Simulation summary

Crystal & Symmetry & Theory & Surface formation energy [J/m²] \\
\hline
(210)-oriented tetragonal W$_{2}$Hf$_{2}$BaK$_{3}$O$_{12}$ surface & P$\bar{4}$m2 & r²SCAN+rVV10 & 1.47 \\